DFT-PBEsol run on Na6S2O9 [I4/mmm], Se(O) (6-fold site), 1 in 18 finished: onset of strong absorption (10 per μm) = 4.959 eV, reflectance at 589 nm = 6.418 %, refractive index at 589 nm = 1.679, extinction coefficient at 589 nm = 0.000, refractive index at 193 nm = 1.785, extinction coefficient at 193 nm = 0.247
hybrid DFT (HSE06) run on Mg-La-Pt-Pd compound Mg3La3Pt2Pd [P-62m], (10-10) face, 19.8 Å film finished: density of states within about 0.2 eV of the Fermi level = 0.681 states/eV per atom